DFT results

Crystal	Space group	Case	Theory	Remark	Result
ZnGaAsS	R3m	+0.75% (0001) biaxial strain	DFT (r2SCAN)	-	elastic strain energy 1.095 meV/atom; mean in-plane stress σ∥ (positive = tensile) 1.226 GPa
In3GaP3Sb	R3m	uniaxial strain ε = +1.5% along [1-100]	DFT (r2SCAN)	-	elastic strain energy 1.719 meV/atom; uniaxial stress (+ tensile, − compressive) 1.392 GPa
Mg2Zn2S3Se	Pm	uniaxial strain ε = -1.6% along [010]	PET-MAD-S 1.6 (machine-learned potential)	-	elastic strain energy 1.272 meV/atom; uniaxial stress (+ tensile, − compressive) -1.167 GPa
CsCuS	Cmcm	uniaxial strain ε = -1.2% along [010]	DFT (PBEsol)	-	elastic strain energy 0.380 meV/atom; uniaxial stress (+ tensile, − compressive) -0.314 GPa
Rb4SeTe	R-3m	(11-20) biaxial strain, ε∥ = -3.6%, ε⊥ = 0	PET-OMat-S+D3(BJ) (machine-learned potential)	-	elastic strain energy 12.79 meV/atom; mean in-plane stress σ∥ (positive = tensile) -1.325 GPa
Ba4SbICl4	Cm	+0.5% uniaxial strain along [010]	DFT (PBEsol)	-	elastic strain energy 0.077 meV/atom; uniaxial stress (+ tensile, − compressive) 0.133 GPa
RbAlPH	P6_3mc	-1.5% (0001) biaxial strain	rev-vdW-DF2	-	elastic strain energy 3.327 meV/atom; mean in-plane stress σ∥ (positive = tensile) -1.663 GPa
chalcopyrite MgSiP2	-	uniaxial strain ε = -2% along [110]	DFT (r2SCAN)	-	elastic strain energy 2.316 meV/atom; uniaxial stress (+ tensile, − compressive) -1.789 GPa
SnTaNbO6	Cm	+1% (001) biaxial strain	Hartree-Fock	doubtful: it relaxed to a cell whose proportions differ from the given one's by over 8%	elastic strain energy 2.065 meV/atom; mean in-plane stress σ∥ (positive = tensile) 2.001 GPa
GdPd2In	Fm-3m	+1% biaxial strain in the (001) plane	PET-OMat-S (machine-learned potential)	-	elastic strain energy 1.013 meV/atom; mean in-plane stress σ∥ (positive = tensile) 0.802 GPa
BiSb3STe5	Pm	+1.2% uniaxial strain along [001]	SevenNet-0+D3(BJ) (machine-learned potential)	-	elastic strain energy 0.411 meV/atom; uniaxial stress (+ tensile, − compressive) 0.346 GPa
zincblende MgSe	-	-2.25% (110) biaxial strain	PET-MAD-S 1.6 (machine-learned potential)	-	elastic strain energy 6.901 meV/atom; mean in-plane stress σ∥ (positive = tensile) -1.794 GPa